Computed values

| crystal | system | method | remark | result |
|---|---|---|---|---|
| hydroxylated wurtzite ZnO(0001) (5.6 bridging OH/nm²) | surface Zn atom (bonded to 3 O, and to S of the adsorbate; 1.3 Å below the adsorbate-free surface's top heavy atom) beside intact adsorbed EtSH, coverage 0.92 × 10¹⁴ cm⁻² | r²SCAN ΔSCF on r²SCAN+rVV10 geometries | its lab check passed, but had no case like this; the slab has an unscreened polarization field; the slab's own field lowers the top's lines by roughly 0.2 eV against the substrate's; its calibration, in a metal, may not carry over; at best metastable, as a reacted form is lower; a bond of the surface opens | core-level Zn 2p3/2 binding energy (from the vacuum level of the adsorbate-free surface, calibrated to one measured line) 1024.49 eV |
| OH-terminated m-HfO2(-111) (terminal OH: 2.3 nm⁻², bridging OH: 2.3 nm⁻²) | N atom (bonded to 2 C and Al, and to Hf of the surface; one of 2 alike) of intact adsorbed Al(NMe2)3, coverage 0.76 × 10¹⁴ cm⁻² | HSE06 ΔSCF on r²SCAN+rVV10 geometries | not checked against measurements | core-level N 1s binding-energy shift (relative to N bonded to 2 C and Al in gaseous Al(NMe2)3) -0.42 eV |
| amorphous oxide with a metal composition of In:Ga:Zn = 1:3:2 | O atom (bonded to 1 In, 1 Ga and 1 Zn; 3.76 Å from the defect) at an O vacancy (charge +2; the missing O was bonded to 1 In, 2 Ga and 1 Zn; nearest metals In at 2.1 Å, Zn at 2.3 Å, Ga at 2.4 Å, Ga at 2.4 Å and In at 2.8 Å) | DFT-r2SCAN | not checked against measurements; a learned potential made the glass; without the cell's charged background, about 0.2 eV higher per unit of positive charge; with the core hole its sign may differ | initial-state O 1s binding-energy shift (relative to its element's mean in the defect-free film) -0.14 eV; initial-state O 1s binding-energy shift (relative to the same atom without the defect) 0.09 eV |
| gaseous In(OSiH3) | name: (siloxo)indium | binary-encounter-Bethe (BEB) theory on G0W0 levels//ωB97X-D3(BJ) | not checked against measurements | electron energy at the peak of the ionization cross section 73 eV |
| gas-phase dissociation Zr(OMe)4(NCMe) → Zr(OMe)4 + MeCN | NCMe: acetonitrile | r²SCAN-D4//ωB97X-D3(BJ) | not checked against measurements | bond dissociation energy at 0 K 0.31 eV |
| the aqueous cleavage of the Si-N bond of SiCl(OH)2-NHSiH3 (a cluster model of nitride with leftover Cl) by F⁻ with NH4⁺ | 3 further explicit waters, etchant at 1 mol/L, its parts already together, associative path | r²SCAN-D4/SMD//B3LYP-D4 | this method missed its lab check; ωB97M-V's Si-N barriers are far below those from measured etch rates | Gibbs energy barrier at 25 °C (largest rise from the reactants or any minimum reached first) 48.1 kJ/mol; log10 of the Eyring rate per bond in s⁻¹ (25 °C, 1 mol/L of preassociated etchant) 4.4 |
| polar orthorhombic (Pca21) Hf0.5Zr0.5O2 | (101) film at +1% biaxial strain, one quasi-random Hf16Zr16O64 cell, uniform polarization reversal with the polar and spacer layers swapping roles | HSE06 on r²SCAN+rVV10 geometries | not checked against measurements; may be too low, as this method's own top may lie elsewhere; another path to the same state is lower | switching barrier 43.1 meV per formula unit |
| MoCl5* + Si* → MoCl4* + SiCl* over Mo(321) at an Si precoverage of 5.4 per nm² | supercell area of 1.11 nm² | RPBE//rev-vdW-DF2 | an adsorbed state may be short-lived; it may split as it lands; a lower minimum lies just before the saddle; the top lies below the separated reactants or products | activation barrier from the separately adsorbed reactants -0.03 eV |
| H_i near the o-HfO2(100)/a-SiO2 interface | at a depth of 6.1 Å inside orthorhombic HfO2 measured from interface 2, with 1 O bond(s) in the +1 charge state and 2 Hf bond(s) in the -1 charge state | DFT-HSE06 | one site in one model; a metastable level; the H stays a proton, with its electrons on the stack's own atoms; this method missed its lab check; includes rebonding | vertical level above valence band of orthorhombic HfO2 (charge 0 to -1) 6.00 eV; relaxation energy after the vertical transition (charge 0 to -1) 3.61 eV; vertical level above valence band of orthorhombic HfO2 (charge -1 to 0) 0.55 eV; relaxation energy after the vertical transition (charge -1 to 0) 1.84 eV; mass-weighted displacement ΔQ between the charge states (0/-1) 8.3 amu^½ Å |
| amorphous oxide with a metal composition of In:Ga:Zn = 2:3:1 | Ga atom (bonded to 5 O; 3.60 Å from the defect) at an O vacancy (charge +2; the missing O was bonded to 2 In and 2 Ga; nearest metals Ga at 2.2 Å, In at 2.4 Å, In at 2.5 Å, Ga at 3.0 Å and Ga at 3.3 Å) | HSE06 on r²SCAN geometries | such values missed their lab check; a learned potential made the glass | quadrupole coupling C_Q of ⁷¹Ga 29.5 MHz |
| Ni in fcc Cu (at the Σ3 (111)[1-10] coherent twin STGB) | substituted for Cu, areal solute concentration 1.51 atoms/nm² | r²SCAN + Landauer transport | this method missed its lab check on pure metals' clean boundaries; the solute hardly binds there; the solute's site lies off the boundary plane; may not be converged | specific resistance added to the clean boundary's 0.0388 fΩ m²; specific resistance 0.0639 fΩ m²; mean electron reflection probability 6.66 %; Landauer conductance per area 1.042 ×10¹⁵ S/m² |
| Y,F-codoped polar orthorhombic Hf0.5Zr0.5O2 (Pca2₁) with Y on 12.5% of cation sites and F on 6.25% of anion sites | no applied stress, Hf14Zr14Y4O60F4 quasirandom supercell (one configuration), homogeneous reversal via polar-spacer layer interchange | DFT-r2SCAN | not checked against measurements | switching barrier 72.5 meV per formula unit; energy of the reversed state relative to the start, with the dopants left in place 60.2 meV per formula unit; spontaneous polarization (half the charge switched along c) 45.5 μC/cm² |
| a-GaZnO (Ga:Zn = 5:1) | O atom (of a hydroxyl; neighbours Ga at 1.87 Å (which has 4 O), Ga at 2.19 Å (5 O); H at 0.972 Å; 0.97 Å from the defect) at interstitial H (charge +1; as a hydroxyl; nearest metals Ga at 2.3 Å, Ga at 2.8 Å, Ga at 2.9 Å, Zn at 2.9 Å and Ga at 3.1 Å) | r²SCAN with half a core hole | such values missed their lab check; a learned potential made the glass | shift of the onset of the O K-edge absorption (relative to the same atom without the defect) 1.58 eV; shift of the centroid of the O K-edge absorption (relative to the same atom without the defect) 1.11 eV |
| one adsorbed zirconium atom at a step with a triangular microfacet (B type) on the (0001) surface of titanium | - | transition-state theory on RPBE with PBEsol's prefactor | the same calculation in r2SCAN+rVV10 missed its lab check on barriers | rate per path of descending the step by a hop (25 °C) 2.4e-14 s⁻¹; rate per path of descending the step by a hop (100 °C) 3.7e-09 s⁻¹; rate per path of descending the step by a hop (250 °C) 0.0031 s⁻¹; rate per path of descending the step by a hop (400 °C) 5.9 s⁻¹ |
| α-cristobalite SiO2(101) with 4.9 single silanols per nm² | band of the rock of CH2 bonded to C and N (mixed with the rock of CH3 bonded to C; one mode per cell) at the reacting site before the step O-Hf(NEtMe)(OH)2* + H2O → O-Hf(OH)3* + HNEtMe (earlier: Hf(NEtMe)4 binds at O-H and loses NEtMe as HNEtMe, then H2O replaces the grafted group's NEtMe with OH, releasing HNEtMe (twice)), 1.6 nm² cell | rev-vdW-DF2 | such values missed their lab check in r2SCAN+rVV10 | harmonic wavenumber 773 cm-1 |
| clean Al(111) | C atom (in C2H5; bonded to 3 H and C) of reacted GaEt3 (split into C4H10Ga (on Al) and C2H5 (on Al)), coverage 0.91 × 10¹⁴ cm⁻² | r²SCAN on r²SCAN+rVV10 geometries | other products may be lower | Bader charge of C (ground state) -0.01 e; Bader charge of C (with the core hole, counting its charge) -1.12 e; adsorbate's gain of Bader electrons with the core hole (which overstates the charge transfer) 0.52 |
| 2H-stacked MoTe2 (P63/mmc) in which bromine substitutes for 2.08% of the tellurium atoms (impurity density 5.4×10²⁰ cm⁻³) | bulk layered crystal, periodic neutral dopants, undoped r2SCAN+rVV10 lattice, site symmetry m, no SOC | r²SCAN on r²SCAN+rVV10 geometries | not checked against measurements; another form is close in energy, and other methods may prefer it | magnetic moment per dopant 0.99 μB; magnetic moment on Br 0.01 μB; magnetic moment on Br's neighbors 1.20 μB |
| β-Si3N4 (0001) with surface densities of 6.0 nm⁻² for OH and 6.0 nm⁻² for NH | N atom (in C16H40N4Ta, which has no bond to the surface; bonded to C and Ta) of reacted Ta(NtBu)(NEt2)3 (turned into C16H40N4Ta (with H from the slab, with no bond to the surface)), coverage 0.67 × 10¹⁴ cm⁻² | r²SCAN ΔSCF on r²SCAN+rVV10 geometries | its lab check passed, but had no case like this; the surface is metastable, as it has a lower form; other products may be lower | core-level N 1s binding energy (from the vacuum level of the adsorbate-free surface, calibrated to one measured line) 402.84 eV; core-level N 1s binding-energy shift (relative to the substrate's own line) 0.01 eV; initial-state part of the N 1s shift (relative to the substrate's own line) 0.22 eV; final-state (screening) part of the N 1s shift (relative to the substrate's own line) -0.21 eV |
| HfO2/SiO2/Si(110) | Hf atom (bonded to 6 O at 1.97 to 2.34 Å and 1 H at 2.03 Å; bonded to the added H; 1.2 Å into the amorphous HfO2 from the SiO2/HfO2 interface nearest the channel's lower face) at interstitial H (charge -1; 0.6 Å into the amorphous SiO2 from the SiO2/HfO2 interface nearest the channel's lower face) in a stack | HSE06 ΔSCF | atoms' shifts narrowly missed their lab check; one small model of the interface; a final state kept from drawing electrons into an empty level; the frozen core made Hf's shifts 21% too large in test molecules | core-level Hf 4f binding-energy shift (relative to the mean line inside the amorphous HfO2 without the defect) -0.64 eV |
| gas-phase ligand exchange Ti(N(CH3)2)2Cl2 + AlCl3 → Ti(N(CH3)2)Cl3 + Al(N(CH3)2)Cl2 | - | collision-limit rate theory on ωB97M-V//ωB97X-D3(BJ) | not checked against measurements; no saddle was found, and the real rate may be far lower; the pair may be trapped as a complex | log10 of an upper bound on the rate constant in cm³ molecule⁻¹ s⁻¹ (100 °C, high-pressure limit) -10.1; log10 of an upper bound on the rate constant in cm³ molecule⁻¹ s⁻¹ (200 °C, high-pressure limit) -10.0; log10 of an upper bound on the rate constant in cm³ molecule⁻¹ s⁻¹ (300 °C, high-pressure limit) -9.9; log10 of an upper bound on the rate constant in cm³ molecule⁻¹ s⁻¹ (400 °C, high-pressure limit) -9.8 |
| bare Si(111), with adatoms and rest atoms (2×2) | intact adsorbed EtOH, coverage 0.65 per nm² | r²SCAN on r²SCAN+rVV10 geometries | the real surface's full reconstruction is left out | shift of the vacuum level by the adsorbate (relative to the adsorbate-free surface) -1.01 eV |
| aqueous equilibrium [Cd(C6H6O7)(H2O)3] + 2 H2O ⇌ [Cd(C6H5O7)(H2O)5]⁻ + H⁺ | ligand, in any protonation state: citrate | ωB97M-V/SMD//B3LYP-D4 with no outer waters and a literature proton hydration energy | this method missed its lab check; the method's mean absolute error on like measurements is 4.1 log units | pKa at 25 °C 5.7; standard Gibbs energy of reaction at 25 °C 32.3 kJ/mol |
| HCl* → Cl* + H* on tetragonal WSi2(112), Si termination, Cl precoverage 8.0 nm⁻² | supercell area of 1.24 nm² | harmonic transition-state theory on optB88-vdW//rev-vdW-DF2 | the same calculation in rev-vdW-DF2 missed its lab check on clean surfaces' barriers; the surface itself rearranges; the layer rearranges into a lower form than its reference; the layer has a lower arrangement that the search missed; counts from the reactant's rearranged layer; may include a further rebuilding of the surface | log10 of the forward rate constant in s⁻¹ (200 °C) 5.4; log10 of the forward rate constant in s⁻¹ (300 °C) 6.4; log10 of the forward rate constant in s⁻¹ (400 °C) 7.1 |
| Mo substituting for Si at the Σ5 (310)[001] symmetric tilt grain boundary in fluorite NiSi2 | one solute atom per 0.92 nm² | DFT-PBEsol | not checked against measurements; may depend strongly on the coverage; the fracture surfaces are metastable; the cut leaves faces that lie above the crystal's plain ones | Rice-Wang change in the work of separation per solute atom (negative if embrittling) (solute at its most stable site on either fracture surface) 0.24 eV |